Simulation summary

Formula & Case & Theory & Remark & Result \\
\hline
transfer of one N(CH$_3$)$_2$ ligand from adsorbed Mo(N(CH$_3$)$_2$)2 to the Mo(110) surface (leaving adsorbed Mo(N(CH$_3$)$_2$)) & - & harmonic transition-state theory on RPBE//rev-vdW-DF2 & - & log10 of the forward rate constant in s⁻¹ (200 °C) 2.4; log10 of the forward rate constant in s⁻¹ (300 °C) 4.3; log10 of the forward rate constant in s⁻¹ (400 °C) 5.6; log10 of the backward rate constant in s⁻¹ (300 °C, per site at unit coverages) 9.0 \\
AlH(CH$_3$)$_2$Cl(ads) → AlH(CH$_3$)$_2$(ads) + Cl(ads) on Al$_3$Sc(111) with mixed Al/Sc termination & - & harmonic transition-state theory on RPBE//rev-vdW-DF2 & no saddle, as the path falls straight to the products & log10 of the forward rate constant in s⁻¹ (200 °C) 8.9; log10 of the forward rate constant in s⁻¹ (300 °C) 9.4; log10 of the forward rate constant in s⁻¹ (400 °C) 9.8; log10 of the backward rate constant in s⁻¹ (300 °C, per site at unit coverages) 9.2 \\
reaction RuCp2* → Ru(cyclo[CCHCHCHCH])(Cp)* + H* on Ru(0001) precovered with 3.8 NH per nm² & periodic surface cell of 1.59 square nanometres & harmonic transition-state theory on r2SCAN+rVV10//rev-vdW-DF2 & the same calculation in rev-vdW-DF2 missed its lab check on clean surfaces' barriers; may be too fast, as any rise to the separated fragments isn't counted & log10 of the forward rate constant in s⁻¹ (200 °C) 11.2; log10 of the forward rate constant in s⁻¹ (300 °C) 11.5; log10 of the forward rate constant in s⁻¹ (400 °C) 11.7 \\
the reaction cyclo[CCH(O)CH2CH2CCHCH2CH2]* → cyclo[CCH(O)CH2CH2CCHCH2CH]* + H* on Rh(211) & - & harmonic transition-state theory on RPBE//rev-vdW-DF2 & - & log10 of the forward rate constant in s⁻¹ (200 °C) 11.0; log10 of the forward rate constant in s⁻¹ (300 °C) 11.4; log10 of the forward rate constant in s⁻¹ (400 °C) 11.7; log10 of the backward rate constant in s⁻¹ (300 °C, per site at unit coverages) 6.1 \\
dissociation of adsorbed SiCl$_2$ into adsorbed SiCl and Cl on Ir(111) & - & harmonic transition-state theory on RPBE//rev-vdW-DF2 & - & log10 of the forward rate constant in s⁻¹ (200 °C) 10.5; log10 of the forward rate constant in s⁻¹ (300 °C) 10.9; log10 of the forward rate constant in s⁻¹ (400 °C) 11.2; log10 of the backward rate constant in s⁻¹ (300 °C, per site at unit coverages) 9.7; log10 of the reaction probability per collision from the gas (300 °C) 0.0 \\
formation of TiN* and Br* from adsorbed TiNBr on (100)-oriented TiN with N/Ti surface termination & - & harmonic transition-state theory on RPBE//rev-vdW-DF2 & - & log10 of the forward rate constant in s⁻¹ (200 °C) 0.5; log10 of the forward rate constant in s⁻¹ (300 °C) 2.5; log10 of the forward rate constant in s⁻¹ (400 °C) 4.0; log10 of the backward rate constant in s⁻¹ (300 °C, per site at unit coverages) 11.6 \\
reaction NH* + O* → OH* + N* on Al-terminated γ-TiAl(110) & - & harmonic transition-state theory on RPBE//rev-vdW-DF2 & - & log10 of the forward rate constant in s⁻¹ (200 °C, per site at unit coverages) 1.4; log10 of the forward rate constant in s⁻¹ (300 °C, per site at unit coverages) 3.4; log10 of the forward rate constant in s⁻¹ (400 °C, per site at unit coverages) 4.8; log10 of the backward rate constant in s⁻¹ (300 °C, per site at unit coverages) 6.9 \\
reaction MoO(OH)* → MoO* + OH* on Mo/Si-terminated tetragonal MoSi2(110) & - & harmonic transition-state theory on optB88-vdW//rev-vdW-DF2 & the same calculation in rev-vdW-DF2 missed its lab check on barriers & log10 of the forward rate constant in s⁻¹ (200 °C) -5.2; log10 of the forward rate constant in s⁻¹ (300 °C) -2.1; log10 of the forward rate constant in s⁻¹ (400 °C) 0.1; log10 of the backward rate constant in s⁻¹ (300 °C, per site at unit coverages) 9.1 \\
the reaction CHCNH2* → CCNH2* + H* on Co(0001) & - & harmonic transition-state theory on optB88-vdW//rev-vdW-DF2 & the same calculation in rev-vdW-DF2 missed its lab check on barriers & log10 of the forward rate constant in s⁻¹ (200 °C) 4.8; log10 of the forward rate constant in s⁻¹ (300 °C) 6.3; log10 of the forward rate constant in s⁻¹ (400 °C) 7.4; log10 of the backward rate constant in s⁻¹ (300 °C, per site at unit coverages) 7.8; log10 of the reaction probability per collision from the gas (300 °C) 0.0 \\
elementary step NH$_3$* + I* → NH$_2$* + HI* on Ni/Si-terminated NiSi(111) & - & harmonic transition-state theory on rev-vdW-DF2 & this method missed its lab check on barriers & log10 of the forward rate constant in s⁻¹ (200 °C, per site at unit coverages) -0.1; log10 of the forward rate constant in s⁻¹ (300 °C, per site at unit coverages) 2.4; log10 of the forward rate constant in s⁻¹ (400 °C, per site at unit coverages) 4.2; log10 of the backward rate constant in s⁻¹ (300 °C, per site at unit coverages) 12.1 \\
reaction Cu(hfac)* → Cu(CF3C(O)CC(CF3)O)* + H* on Al-terminated θ-CuAl2(001) & hfac: hexafluoroacetylacetonate & harmonic transition-state theory on r2SCAN+rVV10//rev-vdW-DF2 & the same calculation in rev-vdW-DF2 missed its lab check on barriers; the barrier may be too low, as DFT didn't follow the whole path & log10 of the forward rate constant in s⁻¹ (200 °C) -8.9; log10 of the forward rate constant in s⁻¹ (300 °C) -4.9; log10 of the forward rate constant in s⁻¹ (400 °C) -2.1; log10 of the backward rate constant in s⁻¹ (300 °C, per site at unit coverages) 3.7 \\
reaction CCCC* → 2 C2* on Ni-terminated δ-Ni2Si(100) (axes b < a < c) & - & harmonic transition-state theory on RPBE//rev-vdW-DF2 & - & log10 of the forward rate constant in s⁻¹ (200 °C) -2.4; log10 of the forward rate constant in s⁻¹ (300 °C) 0.1; log10 of the forward rate constant in s⁻¹ (400 °C) 1.9; log10 of the backward rate constant in s⁻¹ (300 °C, per site at unit coverages) -1.4 \\
reaction Ta(N(CH3)2)2(NH2)* → Ta(HN(CH3)2)(N(CH3)2)(NH)* on N-terminated ε-TaN(10-11) & - & harmonic transition-state theory on r2SCAN+rVV10//rev-vdW-DF2 & the same calculation in rev-vdW-DF2 missed its lab check on barriers & log10 of the forward rate constant in s⁻¹ (200 °C) 1.7; log10 of the forward rate constant in s⁻¹ (300 °C) 3.7; log10 of the forward rate constant in s⁻¹ (400 °C) 5.0; log10 of the backward rate constant in s⁻¹ (300 °C) 2.4 \\
CHNH* → CNH* + H* on the Mo/N-terminated β-Mo$_2$N(001) surface & - & harmonic transition-state theory on RPBE//rev-vdW-DF2 & - & log10 of the forward rate constant in s⁻¹ (200 °C) 7.8; log10 of the forward rate constant in s⁻¹ (300 °C) 8.7; log10 of the forward rate constant in s⁻¹ (400 °C) 9.4 \\
adsorbed NH$_2$ + adsorbed O → adsorbed NH + adsorbed OH on Al-terminated RuAl(100) & - & harmonic transition-state theory on rev-vdW-DF2 & this method missed its lab check on barriers; a lower minimum lies just before the saddle & log10 of the forward rate constant in s⁻¹ (200 °C, per site at unit coverages) 6.8; log10 of the forward rate constant in s⁻¹ (300 °C, per site at unit coverages) 7.9; log10 of the forward rate constant in s⁻¹ (400 °C, per site at unit coverages) 8.7 \\
the reaction SiO* → O* + Si* on Si-terminated C54-TiSi2(111) & - & harmonic transition-state theory on RPBE//rev-vdW-DF2 & - & log10 of the forward rate constant in s⁻¹ (200 °C) 8.8; log10 of the forward rate constant in s⁻¹ (300 °C) 9.5; log10 of the forward rate constant in s⁻¹ (400 °C) 10.1; log10 of the reaction probability per collision from the gas (300 °C) 0.0 \\